DFT results

CdI2, sheet; r²SCAN; calculated smallest direct gap: 3.118 eV
triclinic C2H7N3O2 in P-1; HSE06+D3(BJ); calculated smallest direct gap: 5.282 eV; hole mass (harmonic mean over directions): 3.646 m_e